* Y$_{3}$ZrO$_{6}$ in R$\bar{3}$: r2SCAN shifted to the HSE06 gap index of refraction at 589 nm for light polarized perpendicular to the c-axis 2.26, index of refraction for c-polarized light (589 nm) 0.72
* Na$_{2}$LiNpS$_{4}$ in P2/m: r2SCAN shifted to the HSE06 gap refractive index at 589 nm at 46° to the c axis 2.42, RI at 589 nm (vibration direction 28° from a) 3.17, refractive index along the b axis at 589 nm 4.93
* Sm3ReO7 in Amm2: r2SCAN shifted to the HSE06 gap real part of the refractive index for E ∥ a at 589 nm 2.38, refractive index along the b axis at 589 nm 1.84, index of refraction for c-polarized light (589 nm) 2.09
* BaRuIrO$_{6}$ in P312: r2SCAN shifted to the HSE06 gap index of refraction at 589 nm for light polarized perpendicular to the c-axis 4.91, index of refraction for c-polarized light (589 nm) 3.04